First-principles data

compound  case  theory  remark  relative energy ΔE referenced to 0.5 perovskite SrTiO3 and 0.5 perovskite CaTiO3 [meV per formula unit]
a (110) superlattice of perovskite SrTiO3 and CaTiO3  2 and 2 cation planes in turn, stress-free  DFT (PBEsol)  not checked against measurements  55.7